Ti2Ag (I4/mmm), neutral Ag-on-Ti antisite, 27-atom cell / DFT (PBE) / electronic density of states near the Fermi level (within about 0.4 eV) 0.847 states/eV per atom
PtTe (R-3m), Br substituting for Te, 1 in 14 / DFT (LDA) / electronic density of states near the Fermi level (within about 0.4 eV) 0.448 states/eV per atom
YCBr, sheet / DFT (r2SCAN) / electronic density of states near the Fermi level (within about 0.4 eV) 0.231 states/eV per atom
La3GaBr3 (Pm-3m, no. 221) / DFT (r2SCAN) / electronic density of states near the Fermi level (within about 0.4 eV) 0.328 states/eV per atom
La3Ag4Sn4 (C2/m, no. 12), Sr substituting for La (Sr_{La}) (6-fold site), 1/9 substitution / DFT (PBEsol) / electronic density of states near the Fermi level (within about 0.4 eV) 0.321 states/eV per atom
Ta6CN2 (P-31m), F substituting for N, 1 in 6 / DFT (PBE) / electronic density of states near the Fermi level (within about 0.4 eV) 0.404 states/eV per atom
ordered FeSn0.5Ge0.5 (P-6m2, no. 187) / DFT (PBE) / electronic density of states near the Fermi level (within about 0.4 eV) 0.865 states/eV per atom / spin polarization near the Fermi level -45.60 % / max. atomic spin moment ms 1.504 μB
Ta2NbGe6 (C222), Ti substituting for Ta, 1 in 8 / DFT (PBE) / electronic density of states near the Fermi level (within about 0.4 eV) 0.348 states/eV per atom
TaNb2N3 (P-62m, no. 189), neutral Nb-on-Ta antisite defect (Nb_{Ta}), 36 atoms per supercell / DFT (PBE) / electronic density of states near the Fermi level (within about 0.4 eV) 0.101 states/eV per atom
SrPtAs (P6_3/mmc, no. 194), (11-20) slab, 4.3 Å slab / PW91 / electronic density of states near the Fermi level (within about 0.4 eV) 0.603 states/eV per atom
TaSiC2 (P3m1), As substituting for C (next to 1 Si and 3 Ta), 25% As / SCAN (remark: doubtful) / electronic density of states near the Fermi level (within about 0.4 eV) 0.301 states/eV per atom
Ti (P6/mmm, no. 191), substitutional Sc (Sc_{Ti}) (11-fold site), 5.56% Sc substitution / DFT (r2SCAN) / electronic density of states near the Fermi level (within about 0.4 eV) 1.017 states/eV per atom
IrNi3GeSi3 (Pm, no. 6) / DFT (LDA) / electronic density of states near the Fermi level (within about 0.4 eV) 0.289 states/eV per atom
InSn (Pm-3m, no. 221), Ge substituting for In (Ge_{In}), 1/16 substitution / DFT (LDA) (remark: doubtful) / electronic density of states near the Fermi level (within about 0.4 eV) 0.428 states/eV per atom
Ti2CN (R-3m, no. 166), P substituting for N (P_{N}), 25% P substitution / DFT (PBE) / electronic density of states near the Fermi level (within about 0.4 eV) 0.351 states/eV per atom
VTaC2 (P4/mmm, no. 123), neutral vacancy on the vanadium sublattice (v_{V}), 32 atoms per supercell / DFT (PBEsol) / electronic density of states near the Fermi level (within about 0.4 eV) 0.447 states/eV per atom
Ga3NPAs (P3m1, no. 156), Si substituting for P (Si_{P}), 1/4 substitution / DFT (LDA) / electronic density of states near the Fermi level (within about 0.4 eV) 0.139 states/eV per atom
L10 NiFe (P4/mmm), Pt substituting for Ni, under +0.75% of biaxial strain in the (001) plane, 12.5% Pt / DFT (PBEsol) / electronic density of states near the Fermi level (within about 0.4 eV) 0.793 states/eV per atom / spin polarization near the Fermi level -33.00 % / net spin magnetization integrated over the cell 25.57 μB / max. atomic spin moment ms 2.597 μB
Sc2BC2 (I4/mmm), Ti substituting for Sc, 1 in 10 / r2SCAN+rVV10 / electronic density of states near the Fermi level (within about 0.4 eV) 0.328 states/eV per atom
ordered PtIn1.5Ga0.5 (P-4m2, no. 115) / AM05 / electronic density of states near the Fermi level (within about 0.4 eV) 0.402 states/eV per atom
CdSnSb2 (R3m, no. 160) / DFT (LDA) / electronic density of states near the Fermi level (within about 0.4 eV) 0.243 states/eV per atom
Ta3AlC2 MAX phase, W substituting for Ta (W_{Ta}) (6-fold site), 16.7% W substitution / MS2 / electronic density of states near the Fermi level (within about 0.4 eV) 0.306 states/eV per atom
TiNbC2 (P4/mmm, no. 123), neutral interstitial O atom (O_{i}), 32 atoms per supercell / DFT (PBEsol) / electronic density of states near the Fermi level (within about 0.4 eV) 0.305 states/eV per atom
Fe3Ni2 (C2/m, no. 12) / DFT (r2SCAN) / electronic density of states near the Fermi level (within about 0.4 eV) 0.722 states/eV per atom / spin polarization near the Fermi level -63.07 % / max. atomic spin moment ms 2.927 μB; vs lab value: Fe0.6Ni0.4 (alloy, Fm-3m): ordered moment = 2.44 μB (polycrystal, for Fe, 298 K, disordered, neutron scattering)